Relaxed structures from a DFT study of Mn on Zn's site in Zn2SnO4 (P4122)

They can include metastable forms and reference structures, such as a clean host or a free molecule. Learned potentials proposed many of the starting structures, and made any amorphous part.

A periodic cell (MnO64Sn16Zn31, charge +3), relaxed in r2SCAN with forces of up to 0.21 eV/Å left:
112
Lattice="6.133 6.133 -8.6148 6.133 -6.133 -8.6148 -6.133 6.133 -8.6148" pbc="T T T"
O 6.014 4.633 -23.648
Zn 4.681 6.123 -23.636
O 4.541 3.198 -21.617
O 4.562 6.078 -21.587
O 7.69 3.211 -21.451
Sn 3.061 4.687 -21.524
Zn 6.119 4.745 -21.513
Sn 7.549 3.072 -19.382
O 2.938 4.538 -19.444
O 6.19 4.574 -19.432
O 2.839 1.518 -19.285
O 6.178 1.558 -19.304
O 9.061 1.566 -19.3
O 2.924 7.71 -19.298
Zn 4.595 4.606 -18.286
O 7.744 0.042 -17.282
O 10.885 0.172 -17.27
O 1.452 2.822 -17.291
O 7.748 2.931 -17.31
O 1.562 6.19 -17.294
O 1.577 9.085 -17.315
O 4.52 0.042 -17.181
O 1.375 0.177 -17.192
Zn 6.133 1.342 -17.23
Sn 3.078 1.446 -17.214
Sn 9.188 1.445 -17.245
O 4.518 2.931 -17.153
O 4.564 6.205 -17.166
Sn 3.063 7.573 -17.226
Zn 1.565 4.612 -16.135
Zn 1.522 10.655 -16.1
O 0.012 1.587 -15.39
O 9.424 1.518 -15.174
O 3.202 1.566 -15.162
O 6.085 1.559 -15.157
O 3.202 7.711 -15.157
Zn 4.753 -0.009 -15.063
Sn -1.454 3.104 -15.091
Sn 4.712 3.072 -15.08
Zn 4.756 6.146 -15.08
Zn -1.375 6.16 -15.078
O -0.057 7.726 -15.136
Sn -1.454 9.2 -15.079
O 3.181 -1.573 -14.994
O 6.063 -1.561 -15.017
O 9.333 -1.558 -14.991
O 3.207 4.547 -14.999
O -0.06 4.556 -15.035
O 6.073 4.574 -15.031
Zn 7.681 1.54 -13.987
Zn 1.618 1.56 -13.968
Zn 1.56 7.69 -14.004
O 4.554 -2.93 -12.996
O 4.556 -0.062 -12.976
O -1.562 3.181 -13.042
O 4.575 3.211 -13.011
O -1.57 6.062 -12.99
O 4.589 6.078 -12.961
Sn 3.054 -1.435 -12.92
Zn 6.123 -1.373 -12.927
O 1.543 -0.056 -12.886
O 7.701 -0.07 -12.857
O 1.577 3.204 -12.85
Sn 3.079 4.699 -12.931
Zn 6.145 4.745 -12.95
Zn 0.009 4.76 -12.921
O 1.576 6.071 -12.872
O 7.693 -2.953 -12.806
O 7.723 3.198 -12.845
Zn -1.55 7.672 -11.86
Zn 4.514 7.692 -11.878
Zn -1.556 1.558 -11.821
Zn 4.572 1.556 -11.843
O -3.202 4.574 -10.858
O 2.949 4.56 -10.856
Sn 7.586 -3.027 -10.76
O 2.923 -1.585 -10.85
O 6.19 -1.577 -10.814
Zn 1.374 0.013 -10.766
Zn 7.506 0.026 -10.769
Sn 1.439 3.064 -10.768
Sn 7.584 3.067 -10.768
O 0.067 4.571 -10.831
O 6.25 4.634 -10.815
Zn 1.377 6.125 -10.784
O 0.059 1.572 -10.716
O 2.93 1.578 -10.69
O 6.188 1.592 -10.711
O 6.119 -4.546 -10.456
Zn 4.566 -1.519 -9.715
Zn -1.543 4.544 -9.696
Zn 4.608 4.521 -9.749
O 1.566 0.073 -8.681
O 1.581 2.928 -8.705
Mn 6.127 -4.728 -8.616
O 4.678 -3.306 -8.559
O 4.568 0.057 -8.553
Zn -0.001 1.391 -8.616
Sn 3.068 1.441 -8.621
Zn 6.132 1.388 -8.616
O -1.583 2.928 -8.527
O 4.555 2.952 -8.533
Zn 1.534 -1.527 -7.562
Zn 1.541 4.544 -7.537
O -0.062 1.573 -6.516
O 3.207 1.576 -6.55
Sn -1.441 3.066 -6.462
O 3.193 -1.597 -6.404
Zn 1.554 1.557 -5.412
Sn 3.069 -1.446 -4.325
O 1.569 -0.055 -4.26
Zn 1.451 -0.011 -2.211

A periodic cell (MnO64Sn16Zn31, charge +3, atomic moments summing to 3.8 μB), relaxed in r2SCAN with forces of up to 0.16 eV/Å left:
112
Lattice="6.133 6.133 -8.6148 6.133 -6.133 -8.6148 -6.133 6.133 -8.6148" pbc="T T T"
O 6.047 4.59 -23.629
Zn 4.72 6.124 -23.645
O 4.544 3.198 -21.616
O 4.566 6.074 -21.58
Zn 6.126 4.735 -21.524
O 7.704 3.206 -21.447
Zn 4.572 7.684 -20.434
O 2.922 4.541 -19.45
Sn 7.56 3.064 -19.378
O 6.196 4.572 -19.434
O 2.88 1.555 -19.28
O 6.185 1.56 -19.301
O 9.07 1.575 -19.29
O 2.921 7.706 -19.293
Zn 4.586 4.594 -18.3
O 7.737 0.04 -17.283
O 1.428 2.841 -17.29
O 7.754 2.938 -17.309
O 1.56 6.19 -17.289
O 1.577 9.082 -17.317
O 4.527 0.04 -17.178
O 1.393 0.182 -17.228
O 10.869 0.182 -17.235
Zn 6.133 1.349 -17.23
Sn 3.075 1.437 -17.226
Sn 9.188 1.438 -17.238
O 4.51 2.937 -17.153
O 4.573 6.205 -17.17
Sn 3.061 7.573 -17.224
Zn 1.552 4.615 -16.12
Zn 1.527 10.689 -16.12
O -0.023 1.559 -15.298
O 3.194 1.575 -15.173
O 6.08 1.56 -15.161
O 9.384 1.555 -15.183
O 3.204 7.709 -15.158
Zn 4.748 -0.001 -15.066
Sn -1.445 3.078 -15.058
Sn 4.704 3.065 -15.083
Zn -1.388 6.146 -15.075
Zn 4.741 6.136 -15.076
O -0.058 7.704 -15.148
Sn -1.443 9.201 -15.07
O 3.187 -1.57 -14.997
O 6.064 -1.566 -15.016
O 9.341 -1.56 -14.997
O -0.068 4.561 -15.02
O 3.203 4.554 -14.999
O 6.069 4.573 -15.028
Zn 1.591 1.556 -13.99
Zn 7.687 1.553 -14.004
Zn 1.557 7.691 -14.002
O 4.561 -2.93 -13.001
O 4.557 -0.059 -12.978
O -1.564 3.185 -13.012
O 4.56 3.205 -13.014
O -1.57 6.068 -12.982
O 4.582 6.078 -12.976
Sn 3.058 -1.436 -12.922
Zn 6.126 -1.372 -12.931
Sn 9.198 -1.445 -12.919
O 1.548 -0.055 -12.872
O 7.7 -0.065 -12.865
Sn 3.073 4.697 -12.926
Zn 6.137 4.735 -12.938
Zn 0.004 4.762 -12.917
O 1.573 6.074 -12.869
O 7.696 -2.948 -12.835
O 1.57 3.203 -12.847
O 7.72 3.198 -12.846
Zn 4.539 7.688 -11.858
Zn 4.576 1.557 -11.844
Zn -1.555 7.684 -11.843
O -3.21 4.573 -10.851
O 2.943 4.563 -10.851
Sn 7.575 -3.057 -10.789
O 2.928 -1.578 -10.848
O 6.2 -1.573 -10.828
Zn 1.39 0.002 -10.772
Zn 7.519 0.012 -10.773
Sn 1.444 3.07 -10.77
Sn 7.573 3.069 -10.778
O 0.066 4.567 -10.832
O 6.217 4.59 -10.833
Zn 1.383 6.131 -10.78
O 0.061 1.561 -10.697
O 2.926 1.575 -10.689
O 6.19 1.57 -10.699
O 6.153 -4.575 -10.548
Zn 4.58 -1.518 -9.729
Zn -1.549 4.556 -9.705
Zn 4.603 4.556 -9.729
O 1.557 0.073 -8.678
O 1.573 2.923 -8.698
Mn 6.131 -4.66 -8.616
O 4.701 -3.291 -8.557
O 4.57 0.057 -8.559
Zn -0.002 1.408 -8.616
Sn 3.071 1.44 -8.623
Zn 6.132 1.398 -8.616
O -1.575 2.924 -8.535
O 4.554 2.949 -8.532
Zn 1.544 -1.538 -7.547
Zn 1.547 4.554 -7.528
O 3.209 1.573 -6.553
O -0.062 1.562 -6.535
Sn -1.447 3.071 -6.463
O 3.208 -1.591 -6.399
Zn 1.559 1.551 -5.413
Sn 3.067 -1.446 -4.315
O 1.565 -0.059 -4.268
Zn 1.41 -0.01 -2.203

A periodic cell (MnO64Sn16Zn31, charge +1, atomic moments summing to 1.9 μB), relaxed in r2SCAN with forces of up to 0.28 eV/Å left:
112
Lattice="6.133 6.133 -8.6148 6.133 -6.133 -8.6148 -6.133 6.133 -8.6148" pbc="T T T"
Zn 4.745 6.125 -23.69
O 6.06 4.575 -23.639
O 4.544 3.203 -21.618
O 4.565 6.08 -21.6
O 7.704 3.207 -21.452
Zn 6.129 4.757 -21.535
Zn 4.573 7.686 -20.446
O 2.926 4.549 -19.459
Sn 7.558 3.068 -19.382
O 6.192 4.57 -19.438
O 2.895 1.568 -19.288
O 6.185 1.566 -19.312
O 9.056 1.577 -19.303
O 2.924 7.71 -19.297
Zn 4.58 4.588 -18.305
O 7.719 0.045 -17.282
O 1.487 2.867 -17.297
O 7.738 2.934 -17.313
O 1.568 6.185 -17.286
O 1.579 9.072 -17.317
O 4.546 0.044 -17.18
O 1.459 0.148 -17.236
O 10.804 0.147 -17.228
Sn 3.074 1.427 -17.221
Zn 6.132 1.359 -17.23
Sn 9.191 1.428 -17.24
O 4.564 6.195 -17.174
Sn 3.065 7.568 -17.228
O 4.526 2.934 -17.15
Zn 1.538 10.71 -16.152
Zn 1.558 4.587 -16.14
O -0.03 1.569 -15.261
O 3.208 1.576 -15.159
O 9.369 1.568 -15.174
O 3.205 7.71 -15.159
Zn 4.753 0 -15.071
O 6.079 1.566 -15.149
Sn -1.441 3.078 -15.063
Sn 4.705 3.068 -15.08
Zn -1.38 6.14 -15.075
Zn 4.755 6.14 -15.076
O -0.059 7.7 -15.136
Sn -1.435 9.195 -15.073
O 3.194 -1.577 -14.998
O 6.067 -1.564 -15.019
O 9.342 -1.568 -14.999
O -0.063 4.561 -15.024
O 3.204 4.55 -14.994
O 6.071 4.57 -15.024
Zn 1.574 1.559 -14.005
Zn 7.695 1.557 -14.009
Zn 1.559 7.692 -14.003
O 4.554 -2.93 -13.001
O 4.561 -0.06 -12.977
O -1.57 3.194 -13.009
O 4.56 3.206 -13.011
O -1.572 6.074 -12.975
O 4.573 6.079 -12.966
Sn 3.059 -1.432 -12.925
Zn 6.13 -1.367 -12.924
Sn 9.196 -1.436 -12.92
O 1.558 -0.054 -12.881
O 7.703 -0.058 -12.872
Sn 3.072 4.7 -12.922
Zn 0.001 4.766 -12.922
Zn 6.135 4.757 -12.926
O 1.571 6.074 -12.871
O 7.7 -2.939 -12.84
O 1.576 3.203 -12.846
O 7.718 3.203 -12.844
Zn 4.573 1.558 -11.844
Zn -1.564 7.688 -11.838
Zn 4.556 7.692 -11.843
O 2.927 -1.582 -10.854
O 2.936 4.556 -10.85
Sn 7.572 -3.054 -10.786
O 6.193 -1.572 -10.823
Zn 1.376 0.006 -10.771
Zn 7.51 0.006 -10.773
Sn 1.435 3.065 -10.77
Sn 7.567 3.061 -10.774
O -3.212 4.565 -10.848
O 0.064 4.568 -10.828
O 6.204 4.574 -10.823
Zn 1.377 6.132 -10.777
O 0.059 1.568 -10.716
O 2.927 1.577 -10.69
O 6.191 1.566 -10.711
O 6.161 -4.565 -10.588
Zn 4.573 -1.546 -9.707
Zn -1.551 4.556 -9.698
Zn 4.591 4.575 -9.697
O 1.567 0.062 -8.673
O 1.577 2.926 -8.702
Mn 6.131 -4.658 -8.617
O 4.644 -3.265 -8.552
O 4.562 0.053 -8.561
Zn -0.001 1.375 -8.616
Sn 3.065 1.435 -8.622
Zn 6.132 1.37 -8.616
O -1.579 2.925 -8.53
O 4.552 2.938 -8.53
Zn 1.55 -1.545 -7.543
Zn 1.549 4.557 -7.535
O 3.208 1.577 -6.551
O -0.061 1.569 -6.517
Sn -1.436 3.067 -6.462
O 3.205 -1.585 -6.388
Zn 1.559 1.553 -5.402
Sn 3.067 -1.436 -4.311
O 1.566 -0.053 -4.248
Zn 1.384 -0.009 -2.159

A periodic cell (MnO64Sn16Zn31, charge +2, atomic moments summing to 2.9 μB), relaxed in r2SCAN with forces of up to 0.14 eV/Å left:
112
Lattice="6.133 6.133 -8.6148 6.133 -6.133 -8.6148 -6.133 6.133 -8.6148" pbc="T T T"
O 6.047 4.592 -23.638
Zn 4.724 6.124 -23.644
O 4.543 3.201 -21.616
O 4.564 6.078 -21.584
Zn 6.127 4.745 -21.524
O 7.703 3.202 -21.447
Zn 4.574 7.686 -20.433
O 2.92 4.539 -19.453
Sn 7.559 3.069 -19.383
O 6.19 4.568 -19.432
O 2.878 1.558 -19.279
O 6.187 1.561 -19.3
O 9.068 1.574 -19.287
O 2.92 7.711 -19.296
Zn 4.581 4.597 -18.3
O 7.738 0.04 -17.279
O 1.431 2.842 -17.291
O 7.756 2.936 -17.311
O 1.564 6.188 -17.29
O 1.577 9.085 -17.316
O 4.526 0.039 -17.183
O 1.393 0.186 -17.227
O 10.869 0.185 -17.237
Zn 6.132 1.343 -17.23
Sn 3.078 1.435 -17.227
Sn 9.186 1.437 -17.236
O 4.509 2.936 -17.152
O 4.559 6.198 -17.173
Sn 3.062 7.574 -17.225
Zn 1.556 4.622 -16.119
Zn 1.532 10.685 -16.119
O -0.021 1.561 -15.298
O 3.196 1.574 -15.175
O 6.078 1.561 -15.162
O 9.386 1.559 -15.184
O 3.202 7.709 -15.158
Zn 4.75 -0.006 -15.067
Sn -1.444 3.082 -15.053
Sn 4.705 3.068 -15.079
Zn 4.757 6.141 -15.079
Zn -1.377 6.151 -15.073
O -0.057 7.708 -15.136
Sn -1.438 9.199 -15.074
O 3.19 -1.573 -14.997
O 6.066 -1.564 -15.021
O 9.344 -1.558 -14.999
O 3.201 4.547 -14.997
O -0.067 4.558 -15.023
O 6.072 4.568 -15.031
Zn 1.598 1.557 -13.982
Zn 7.686 1.556 -14.003
Zn 1.56 7.689 -14.003
O 4.557 -2.93 -13.002
O 4.556 -0.062 -12.978
O -1.568 3.188 -13.012
O 4.56 3.201 -13.015
O -1.573 6.071 -12.976
O 4.578 6.073 -12.966
Sn 3.056 -1.438 -12.922
Zn 6.129 -1.365 -12.932
Sn 9.197 -1.44 -12.921
O 1.553 -0.059 -12.882
O 7.705 -0.062 -12.872
Sn 3.075 4.695 -12.926
Zn 6.137 4.744 -12.938
Zn 0.003 4.768 -12.916
O 1.575 6.071 -12.87
O 7.7 -2.945 -12.835
O 1.574 3.204 -12.845
O 7.722 3.202 -12.845
Zn 4.532 7.689 -11.866
Zn 4.572 1.555 -11.844
Zn -1.554 7.687 -11.843
O 2.93 -1.585 -10.85
O 2.94 4.56 -10.851
Sn 7.574 -3.054 -10.794
O 6.198 -1.577 -10.825
Zn 1.373 0.007 -10.769
Zn 7.508 0.017 -10.774
Sn 1.436 3.062 -10.767
Sn 7.568 3.066 -10.773
O -3.213 4.575 -10.85
O 0.065 4.569 -10.827
O 6.216 4.591 -10.824
Zn 1.38 6.126 -10.781
O 0.059 1.567 -10.713
O 2.929 1.576 -10.689
O 6.189 1.574 -10.711
O 6.151 -4.574 -10.549
Zn 4.576 -1.511 -9.729
Zn -1.551 4.543 -9.7
Zn 4.598 4.551 -9.728
O 1.571 0.065 -8.675
O 1.579 2.924 -8.703
Mn 6.131 -4.656 -8.616
O 4.7 -3.29 -8.556
O 4.567 0.055 -8.558
Zn -0.001 1.377 -8.615
Sn 3.069 1.441 -8.622
Zn 6.132 1.383 -8.616
O -1.581 2.925 -8.53
O 4.555 2.951 -8.531
Zn 1.549 -1.535 -7.548
Zn 1.549 4.543 -7.533
O 3.211 1.579 -6.551
O -0.061 1.568 -6.519
Sn -1.438 3.063 -6.465
O 3.209 -1.593 -6.396
Zn 1.558 1.553 -5.414
Sn 3.067 -1.439 -4.314
O 1.567 -0.056 -4.264
Zn 1.406 -0.01 -2.205

A periodic cell (MnO64Sn16Zn31, charge +3, atomic moments summing to 1.9 μB), relaxed in r2SCAN with forces of up to 0.24 eV/Å left:
112
Lattice="6.133 6.133 -8.6148 6.133 -6.133 -8.6148 -6.133 6.133 -8.6148" pbc="T T T"
Zn 4.679 6.074 -23.704
O 6.071 4.59 -23.616
O 4.554 3.207 -21.619
O 4.586 6.069 -21.61
O 7.696 3.275 -21.461
Zn 6.072 4.681 -21.523
Zn 4.556 7.682 -20.457
O 2.933 4.559 -19.462
O 6.204 4.578 -19.457
Sn 7.572 3.06 -19.379
O 2.92 1.58 -19.311
O 6.194 1.562 -19.321
O 9.072 1.587 -19.305
O 2.927 7.712 -19.3
Zn 4.56 4.587 -18.305
O 1.532 0.072 -17.253
O 7.704 0.054 -17.287
Sn 3.031 1.426 -17.277
O 1.545 2.907 -17.31
O 7.724 2.931 -17.309
O 1.57 6.193 -17.286
O 1.579 9.057 -17.314
O 10.713 0.066 -17.158
Zn 6.127 1.367 -17.23
Sn 9.198 1.436 -17.232
O 4.57 6.186 -17.17
Zn 0.005 7.505 -17.229
Sn 3.071 7.569 -17.231
O 4.53 0.069 -17.128
O 4.495 2.897 -17.089
Zn 1.551 4.588 -16.172
Zn 1.55 10.684 -16.155
O 3.212 7.712 -15.156
Zn 4.815 -0.049 -15.08
O 6.03 1.562 -15.12
O 9.404 1.561 -15.147
Sn -1.471 3.115 -15.061
Sn 4.74 3.116 -15.061
Zn -1.382 6.158 -15.071
Zn 4.779 6.158 -15.083
O -0.05 7.704 -15.122
Sn -1.431 9.194 -15.077
O 3.212 -1.559 -14.99
O 9.341 -1.577 -14.992
O 2.965 1.614 -15.039
O -0.047 4.547 -14.994
O 3.196 4.533 -14.988
O 6.092 4.591 -15.012
O 0.13 1.578 -14.936
Mn 1.564 1.565 -14.002
Zn 7.689 1.569 -13.98
Zn 1.567 7.693 -14.02
O 1.58 0.136 -13.063
O 4.569 -2.932 -13.013
O 4.54 -0.041 -13
O 1.615 2.957 -12.958
O -1.56 3.213 -13.008
O 4.53 3.198 -13.015
O -1.59 6.097 -12.977
O 4.589 6.093 -12.986
Sn 3.117 -1.471 -12.933
Zn 6.149 -1.373 -12.922
Sn 9.193 -1.434 -12.918
O 7.704 -0.049 -12.876
Sn 3.115 4.739 -12.94
Zn -0.057 4.829 -12.917
Zn 6.152 4.777 -12.915
O 1.564 6.03 -12.879
O 7.711 -2.914 -12.844
O 7.712 3.211 -12.84
Zn 4.582 1.56 -11.825
Zn -1.568 7.705 -11.844
O 2.896 -1.517 -10.883
O 0.072 4.529 -10.874
O 2.898 4.49 -10.912
O 6.206 -4.565 -10.751
Sn 7.568 -3.051 -10.788
O 6.181 -1.561 -10.829
Zn 7.51 0.009 -10.768
Sn 7.565 3.067 -10.767
O -3.207 4.568 -10.844
O 6.186 4.571 -10.828
Zn 1.378 6.119 -10.766
O 0.075 1.525 -10.744
O 2.907 1.542 -10.686
O 6.189 1.568 -10.711
Sn 1.425 3.026 -10.72
Zn 1.379 -0.03 -10.649
Zn 4.59 -1.543 -9.686
Zn -1.567 4.563 -9.696
Zn 4.585 4.554 -9.696
Zn 6.107 -4.763 -8.736
O 1.578 2.921 -8.686
O 1.571 0.067 -8.631
Zn -0.003 1.375 -8.597
Sn 3.077 1.437 -8.596
O 4.618 -3.241 -8.494
O 4.566 0.049 -8.548
O -1.562 2.927 -8.54
O 4.557 2.931 -8.532
Zn 1.566 -1.55 -7.525
Zn 1.568 4.562 -7.528
O -0.047 1.572 -6.517
O 3.216 1.584 -6.539
Sn -1.422 3.056 -6.473
O 3.201 -1.562 -6.372
O -0.044 4.552 -6.401
Zn 1.567 1.569 -5.386
Sn 3.054 -1.424 -4.295
O 1.57 -0.048 -4.257
Zn -1.54 1.567 -3.244
Zn 1.381 -0.006 -2.176

A periodic cell (MnO64Sn16Zn31, charge +1, atomic moments summing to 3.8 μB), relaxed in r2SCAN with forces of up to 0.18 eV/Å left:
112
Lattice="6.133 6.133 -8.6148 6.133 -6.133 -8.6148 -6.133 6.133 -8.6148" pbc="T T T"
Zn 4.721 6.095 -23.691
O 4.548 3.194 -21.619
O 4.558 6.062 -21.59
O 7.704 3.221 -21.457
Zn 6.096 4.713 -21.532
Zn 4.564 7.68 -20.458
O 2.922 4.553 -19.466
Sn 7.571 3.068 -19.382
O 6.197 4.573 -19.448
O 2.926 1.576 -19.291
O 6.2 1.568 -19.325
O 9.078 1.597 -19.295
O 2.923 7.708 -19.302
Zn 4.568 4.58 -18.31
O 1.559 0.075 -17.257
O 7.71 0.064 -17.28
O 1.562 2.914 -17.299
O 7.732 2.936 -17.314
O 1.566 6.19 -17.284
O 1.573 9.057 -17.314
O 4.563 0.061 -17.163
O 10.712 0.065 -17.161
Sn 3.072 1.44 -17.229
Zn 6.135 1.376 -17.231
Sn 9.206 1.441 -17.226
O 4.567 6.196 -17.184
Sn 3.064 7.568 -17.234
O 4.553 2.927 -17.139
Zn 1.563 4.583 -16.154
Zn 1.548 10.697 -16.156
O 3.206 7.714 -15.164
Zn 4.786 -0.01 -15.08
O 3.183 1.611 -15.133
O 6.073 1.568 -15.131
O 9.367 1.567 -15.15
Sn -1.445 3.074 -15.055
Sn 4.718 3.085 -15.078
Zn -1.385 6.126 -15.08
Zn 4.763 6.14 -15.084
O -0.064 7.688 -15.13
Sn -1.443 9.186 -15.074
O 3.206 -1.572 -15.001
O 6.077 -1.57 -15.02
O 9.333 -1.584 -14.994
O -0.021 1.533 -14.996
O -0.051 4.547 -15.007
O 3.212 4.563 -14.994
O 6.084 4.578 -15.022
O -0.068 10.69 -15.02
Mn 1.539 1.546 -13.99
Zn 7.691 1.557 -13.991
Zn 1.56 7.692 -14.012
O 4.555 -2.923 -13.014
O 4.54 -0.05 -12.987
O 1.531 -0.038 -12.977
O -1.574 3.208 -12.996
O 4.559 3.209 -13.009
O -1.574 6.079 -12.975
O 4.575 6.088 -12.98
Sn 3.07 -1.45 -12.939
Zn 6.126 -1.374 -12.919
Sn 9.189 -1.447 -12.924
O 7.694 -0.063 -12.87
O 1.607 3.187 -12.866
Sn 3.086 4.718 -12.927
Zn -0.008 4.795 -12.914
Zn 6.136 4.767 -12.922
O 1.573 6.077 -12.867
O 7.703 -2.93 -12.833
O 7.713 3.205 -12.837
Zn 4.58 1.563 -11.839
Zn -1.561 7.69 -11.836
O 2.906 -1.538 -10.875
O 2.926 4.55 -10.862
Sn 7.566 -3.065 -10.766
O 6.185 -1.57 -10.824
Zn 7.508 0 -10.768
Sn 1.433 3.069 -10.766
Sn 7.563 3.064 -10.766
O -3.209 4.56 -10.847
O 0.065 4.569 -10.835
O 6.196 4.572 -10.821
Zn 1.391 6.136 -10.763
O 6.199 -4.57 -10.723
Zn 1.367 -0.009 -10.729
O 0.071 1.559 -10.738
O 2.91 1.563 -10.697
O 6.189 1.564 -10.713
Zn 4.577 -1.556 -9.695
Zn -1.559 4.576 -9.695
Zn 4.582 4.57 -9.694
Zn 6.126 -4.762 -8.657
O 1.565 0.064 -8.659
O 1.576 2.927 -8.705
O 4.559 0.05 -8.562
Zn -0.003 1.382 -8.615
Sn 3.067 1.436 -8.617
Zn 6.131 1.369 -8.615
O 4.601 -3.227 -8.502
O -1.573 2.927 -8.539
O 4.553 2.926 -8.533
Zn 1.563 -1.552 -7.532
Zn 1.557 4.571 -7.537
O 3.202 1.571 -6.55
O -0.056 1.568 -6.519
Sn -1.429 3.063 -6.47
O 3.208 -1.579 -6.371
Zn 1.558 1.559 -5.386
Sn 3.061 -1.43 -4.3
O 1.568 -0.055 -4.253
Zn -1.546 1.566 -3.239
Zn 1.389 -0.002 -2.155

A periodic cell (MnO64Sn16Zn31, charge -1), relaxed in r2SCAN with forces of up to 0.18 eV/Å left:
112
Lattice="6.133 6.133 -8.6148 6.133 -6.133 -8.6148 -6.133 6.133 -8.6148" pbc="T T T"
Zn 4.748 6.127 -23.696
O 6.076 4.578 -23.632
O 4.559 3.212 -21.623
O 4.574 6.082 -21.601
O 7.698 3.243 -21.466
Zn 6.123 4.753 -21.54
Zn 4.566 7.695 -20.457
O 2.928 4.563 -19.47
O 6.197 4.585 -19.458
Sn 7.568 3.072 -19.39
O 2.922 1.58 -19.297
O 6.189 1.57 -19.324
O 9.068 1.587 -19.302
O 2.925 7.714 -19.304
Zn 4.572 4.576 -18.314
O 1.541 0.064 -17.281
O 7.7 0.063 -17.286
O 1.551 2.93 -17.314
O 7.717 2.935 -17.314
O 1.568 6.197 -17.294
O 1.576 9.063 -17.315
O 4.549 0.066 -17.155
O 10.712 0.066 -17.163
Sn 3.04 1.436 -17.225
Zn 6.125 1.382 -17.234
Sn 9.202 1.44 -17.225
O 4.57 6.19 -17.181
Sn 3.072 7.572 -17.233
O 4.534 2.919 -17.134
Zn 1.56 4.59 -16.16
Zn 1.557 10.704 -16.156
O 3.206 7.713 -15.162
Zn 4.784 -0.015 -15.084
O 3.103 1.607 -15.114
O 6.062 1.566 -15.135
O 9.376 1.571 -15.149
Sn -1.414 3.076 -15.061
Sn 4.702 3.077 -15.07
Zn -1.382 6.146 -15.081
Zn 4.767 6.142 -15.084
O -0.054 7.703 -15.137
Sn -1.431 9.202 -15.08
O 3.216 -1.564 -15.008
O 9.343 -1.571 -15.001
O 0.031 1.577 -15.043
O -0.045 4.581 -15.006
O 3.206 4.566 -15.004
O 6.079 4.573 -15.023
Mn 1.56 1.568 -13.983
Zn 7.695 1.567 -14.004
Zn 1.561 7.702 -14.007
O 4.556 -2.916 -13.017
O 1.581 0.023 -12.959
O 4.567 -0.041 -12.996
O -1.564 3.217 -12.996
O 4.561 3.214 -13.005
O -1.579 6.096 -12.983
O 4.57 6.088 -12.988
Sn 3.075 -1.424 -12.939
Zn 6.137 -1.37 -12.925
Sn 9.2 -1.427 -12.929
O 7.7 -0.048 -12.873
O 1.61 3.126 -12.883
Sn 3.073 4.715 -12.937
Zn -0.02 4.801 -12.917
Zn 6.134 4.769 -12.924
O 1.562 6.075 -12.866
O 7.71 -2.918 -12.846
O 7.71 3.211 -12.844
Zn 4.58 1.567 -11.843
Zn -1.565 7.705 -11.841
O 2.913 -1.54 -10.87
O 2.915 4.545 -10.871
O -3.21 4.569 -10.854
Sn 7.562 -3.057 -10.778
O 6.185 -1.556 -10.832
Zn 7.509 0.009 -10.774
Sn 1.425 3.06 -10.776
Sn 7.56 3.073 -10.77
O 0.059 4.566 -10.847
O 6.187 4.578 -10.83
Zn 1.384 6.137 -10.766
O 6.191 -4.563 -10.733
Zn 1.383 -0.002 -10.745
O 0.064 1.552 -10.725
O 2.92 1.565 -10.692
O 6.188 1.569 -10.712
Zn 4.574 -1.553 -9.699
Zn -1.563 4.581 -9.697
Zn 4.573 4.578 -9.7
Zn 6.119 -4.745 -8.659
O 1.569 0.062 -8.663
O 1.576 2.927 -8.708
O 4.567 0.057 -8.562
Zn 0.001 1.376 -8.615
Sn 3.07 1.44 -8.612
Zn 6.134 1.377 -8.617
O 4.591 -3.214 -8.518
O -1.567 2.931 -8.545
O 4.558 2.934 -8.541
Zn 1.564 -1.554 -7.533
Zn 1.567 4.572 -7.543
O -0.049 1.566 -6.524
O 3.207 1.582 -6.546
Sn -1.425 3.062 -6.473
O 3.216 -1.575 -6.385
O -0.045 4.562 -6.407
Zn 1.563 1.567 -5.39
Sn 3.066 -1.426 -4.313
O 1.566 -0.051 -4.26
Zn -1.558 1.571 -3.245
Zn 1.377 0.007 -2.164
